Simulation summary

strontium calcium gold arsenide (SrCaAu2As2) (space group Imm2, orthorhombic)
functional: SevenNet-l3i5 (machine-learned potential)
G_Hill: 19.73 GPa
VRH Young's modulus: 52.69 GPa
highest zone-center phonon frequency of the computed cell: 188.4 cm-1
Hill-averaged Poisson ratio: 0.336
isotropic aggregate VP: 3.233 km s⁻¹
transverse elastic wave velocity in the polycrystal: 1.608 km s⁻¹

HfN2STi (space group I4mm, tetragonal), (001)-plane biaxial strain: +1%, cell clamped out of plane
functional: LDA
minimum optical phonon frequency ω_min at the Γ point (imaginary modes negative): 73.19 cm-1

tantalum antimonide (Ta3Sb) (space group Pm-3m, cubic)
functional: HSE
remark: doubtful: it includes the strain energy of another functional's geometry
heat of formation: -0.12 eV/atom

Mg2SeTe (space group R-3m)
functional: HSE
remark: without LO-TO splitting
highest-frequency Γ mode without LO–TO splitting: 308 cm-1